Cs₄Se₂TeS₃ in Cc, no. 9, P1 ordered phase, 38% dissimilar pairs
functional: LC-ωPBE
remark: doubtful: it includes the strain energy of another functional's geometry
energy relative to the P1 ordering with 75% unlike pairs: -0.037 meV per atom

As₅P₃ in P1, no. 1, P1 ordered phase, 58% dissimilar pairs
functional: vdW-DF-cx
remark: doubtful: it includes the strain energy of another functional's geometry
energy relative to the P1 ordering with 75% unlike pairs: -9.022 meV per atom